Simulation summary

| Compound | Case | Functional | Remark | Result |
|---|---|---|---|---|
| amorphous In-Ga oxide (In:Ga = 1:5) | Ga atom (bonded to 4 O; 3.48 Å from the defect) at an O vacancy holding one H (charge +1; as H on metal; the missing O was bonded to 1 In and 2 Ga; nearest metals Ga at 1.6 Å, Ga at 2.0 Å, In at 2.5 Å, Ga at 3.3 Å and Ga at 3.6 Å) | LAK on r2SCAN geometries | such values missed their lab check; a learned potential made the glass | C_Q (e²qQ/h) of ⁷¹Ga -14.5 MHz |
| amorphous In-Ga oxide (In:Ga = 1:2) | Ga atom (bonded to 5 O at 1.84 to 2.25 Å), defect-free, quenched sample 7 | r2SCAN | such values missed their lab check; a learned potential made the glass | C_Q (e²qQ/h) of ⁷¹Ga 18.0 MHz; EFG asymmetry parameter η 0.28 |
| a-In–Ga–Zn–O with cation ratio In:Ga:Zn = 1:3:2 | Ga atom (bonded to 4 O; 2.67 Å from the defect) at interstitial H (charge +1; as a hydroxyl; nearest metals Ga at 2.4 Å, Zn at 2.6 Å, Ga at 2.7 Å, Ga at 2.9 Å and Zn at 3.0 Å) | HSE06 on r2SCAN geometries | such values missed their lab check; a learned potential made the glass | C_Q (e²qQ/h) of ⁷¹Ga 16.6 MHz |
| amorphous GaZnO_x (Ga/Zn = 2/1) | Ga atom (with a share of the trapped electrons; neighbours O at 1.88, 1.93 and 1.98 Å; H at 2.05 Å; nearest metal Ga at 2.42 Å; 1.47 Å from the defect) at an O vacancy holding one H (charge -1; as H on metal; the missing O was bonded to 3 Ga; nearest metals Ga at 1.5 Å, Ga at 1.7 Å, Ga at 2.1 Å, Zn at 3.6 Å and Ga at 3.6 Å) | r2SCAN | such values missed their lab check; a learned potential made the glass; metals trap two of the electrons | C_Q (e²qQ/h) of ⁷¹Ga -24.2 MHz; EFG asymmetry parameter η 0.54 |
| amorphous InGaZnO₄ | Ga atom (bonded to 4 O; 3.95 Å from the defect) at an O vacancy with one H 2.7 Å away (charge -1; as H on metal; the missing O was bonded to 1 In and 2 Zn; the metals nearest to the vacant site are Zn at 1.2 Å, Zn at 1.8 Å, In at 2.3 Å, Ga at 2.9 Å and Ga at 2.9 Å) | HSE06 on r2SCAN geometries | such values missed their lab check; a learned potential made the glass; metals trap two of the electrons, and in HSE06 such forms are almost never as stable as charge +1 | C_Q (e²qQ/h) of ⁷¹Ga 14.8 MHz |
| amorphous GaZnO_x (Ga/Zn = 1/2) | Ga atom (bonded to 4 O; 2.40 Å from the defect) at interstitial H (charge +1; as a hydroxyl; nearest metals Zn at 2.4 Å, Ga at 2.4 Å, Zn at 2.5 Å, Zn at 2.7 Å and Ga at 2.9 Å) | r2SCAN | such values missed their lab check; a learned potential made the glass | C_Q (e²qQ/h) of ⁷¹Ga -21.8 MHz; EFG asymmetry parameter η 0.12 |
| amorphous GaZnO_x (Ga/Zn = 5/1) | Ga atom (bonded to 5 O at 1.88 to 2.02 Å) (the lower in coupling of 2 such), defect-free, quenched sample 8 | HSE06 on r2SCAN geometries | such values missed their lab check; a learned potential made the glass | C_Q (e²qQ/h) of ⁷¹Ga -17.5 MHz |
| a-In–Ga–Zn–O with cation ratio In:Ga:Zn = 2:1:1 | Ga atom (bonded to 4 O; 3.38 Å from the defect) at interstitial H (charge -1; as a hydroxyl; nearest metals Zn at 2.6 Å, Ga at 2.7 Å, In at 2.7 Å, In at 2.7 Å and Zn at 3.1 Å) | HSE06 on r2SCAN geometries | such values missed their lab check; a learned potential made the glass; it may ionize in a larger cell; metals trap two of the electrons, and in HSE06 such forms are almost never as stable as charge +1 | C_Q (e²qQ/h) of ⁷¹Ga -26.1 MHz |
| amorphous In-Ga oxide (In:Ga = 1:1) | Ga atom (with a share of the trapped electrons; neighbours O at 1.91, 1.93 and 1.98 Å; nearest metal Ga at 2.45 Å; 2.26 Å from the defect) at an O vacancy holding one H (charge -1; as H on metal; the missing O was bonded to 2 In and 2 Ga; nearest metals Ga at 2.3 Å, In at 2.3 Å, Ga at 2.5 Å, In at 2.7 Å and Ga at 2.8 Å) | LAK on r2SCAN geometries | such values missed their lab check; a learned potential made the glass; it may ionize in a larger cell; metals trap two of the electrons, and in HSE06 such forms are almost never as stable as charge +1 | C_Q (e²qQ/h) of ⁷¹Ga -29.9 MHz; EFG asymmetry parameter η 0.31 |
| a-In–Ga–Zn–O with cation ratio In:Ga:Zn = 1:4:1 | Ga atom (bonded to 5 O; 2.84 Å from the defect) at an O vacancy holding one H (charge +1; as H on metal; the missing O was bonded to 1 In, 1 Ga and 1 Zn; nearest metals Ga at 2.1 Å, Zn at 2.1 Å, In at 2.7 Å, Ga at 2.7 Å and Zn at 3.1 Å) | HSE06 on r2SCAN geometries | such values missed their lab check; a learned potential made the glass; the sign means little, as η is near 1 | C_Q (e²qQ/h) of ⁷¹Ga -10.3 MHz |
| amorphous In-Ga-Zn oxide (In:Ga:Zn = 2:3:1) | Ga atom (bonded to 4 O; to 5 O without the defect; 2.19 Å from the defect) at an O vacancy (charge 0; the missing O was bonded to 1 In and 2 Ga; nearest metals Ga at 1.6 Å, In at 1.7 Å, Ga at 2.2 Å, Zn at 2.9 Å and In at 3.1 Å) | r2SCAN | such values missed their lab check; a learned potential made the glass | C_Q (e²qQ/h) of ⁷¹Ga 26.4 MHz; EFG asymmetry parameter η 0.25 |
| amorphous Ga₂O₃ | Ga atom (bonded to 4 O; 3.32 Å from the defect) at an O vacancy holding one H (charge +1; as H on metal; the missing O was bonded to 3 Ga; nearest metals Ga at 1.8 Å, Ga at 2.1 Å, Ga at 2.4 Å, Ga at 3.2 Å and Ga at 3.5 Å) | LAK on r2SCAN geometries | such values missed their lab check; a learned potential made the glass | C_Q (e²qQ/h) of ⁷¹Ga -7.6 MHz |
| amorphous GaZnO_x (Ga/Zn = 1/1) | Ga atom (bonded to 4 O; 3.94 Å from the defect) at an O vacancy (charge 0; the missing O was bonded to 2 Ga and 1 Zn; nearest metals Ga at 1.6 Å, Zn at 1.7 Å, Ga at 2.8 Å, Zn at 3.0 Å and Ga at 3.2 Å) | LAK on r2SCAN geometries | such values missed their lab check; a learned potential made the glass | C_Q (e²qQ/h) of ⁷¹Ga 4.1 MHz |
| amorphous InGaO_x (In/Ga = 2/1) | Ga atom (bonded to 5 O; 2.40 Å from the defect) at interstitial H (charge -1; as a hydroxyl; nearest metals Ga at 2.4 Å, In at 2.5 Å, In at 2.7 Å, In at 2.9 Å and In at 3.0 Å) | r2SCAN | such values missed their lab check; a learned potential made the glass; the structure isn't a minimum in HSE06; it may ionize in a larger cell; metals trap two of the electrons, and in HSE06 such forms are almost never as stable as charge +1 | C_Q (e²qQ/h) of ⁷¹Ga 13.0 MHz; EFG asymmetry parameter η 0.28 |
| amorphous InGaO_x (In/Ga = 3/1) | Ga atom (bonded to 4 O; 3.59 Å from the defect) at an O vacancy (charge 0; the missing O was bonded to 2 In and 1 Ga; nearest metals In at 1.9 Å, In at 2.1 Å, Ga at 2.1 Å, In at 3.4 Å and In at 3.5 Å) | LAK on r2SCAN geometries | such values missed their lab check; a learned potential made the glass; it may ionize in a larger cell; the sign means little, as η is near 1 | C_Q (e²qQ/h) of ⁷¹Ga 16.7 MHz |
| amorphous In-Ga-Zn oxide (In:Ga:Zn = 1:1:2) | Ga atom (bonded to 6 O; 3.65 Å from the defect) at interstitial H (charge +1; as a hydroxyl; nearest metals Zn at 2.5 Å, Zn at 2.5 Å, In at 2.7 Å, In at 2.7 Å and In at 2.7 Å) | LAK on r2SCAN geometries | such values missed their lab check; a learned potential made the glass; includes a lasting rearrangement of the glass | C_Q (e²qQ/h) of ⁷¹Ga 13.1 MHz |
| a-In–Ga–Zn–O with cation ratio In:Ga:Zn = 1:3:6 | Ga atom (bonded to 4 O; 3.59 Å from the defect) at interstitial H (charge -1; as H on metal; nearest metals Zn at 1.7 Å, Zn at 1.7 Å, Ga at 2.9 Å, Zn at 3.1 Å and Ga at 3.4 Å) | r2SCAN | such values missed their lab check; a learned potential made the glass; usually not the lowest form at this charge | C_Q (e²qQ/h) of ⁷¹Ga 13.7 MHz; EFG asymmetry parameter η 0.53 |